First-principles data

Within r2SCAN on r2SCAN+rVV10 geometries, a surface Ru atom (bonded to H and 9 Ru, and to C of the adsorbate; level with the adsorbate-free surface's top heavy atom; one of 4 alike) beside intact adsorbed HfCp2Me2 on pristine Ru(0001) (coverage 0.99 per nm²) (remark: partly dissociated, with a bond stretched by over 18%) is found to have a Bader charge of Ru (ground state) of 0.03 e, a Bader charge of Ru (with the core hole, counting its charge) of -0.25 e and a range of the initial-state Ru 3d5/2 shifts over the like atoms (highest less lowest) of 0.08 eV.